Within one-shot HSE06 on r2SCAN+rVV10 orbitals and geometries, a free-standing Hf<sub>0.5</sub>Zr<sub>0.5</sub>O<sub>2</sub> slab (parent phase: tetragonal P42/nmc, orientation: (101), cation layers: 6) (indexed on a 3.6 × 3.6 × 5.2 Å cell, Hf and Zr in alternate planes, bare, doped with 1 Si for Hf per 45 Å² cell, dopants in the middle layers) (remark: not checked against measurements) is found to have an energy of solution of silicon from α-cristobalite, releasing monoclinic HfO<sub>2</sub> of 0.980 eV per Si.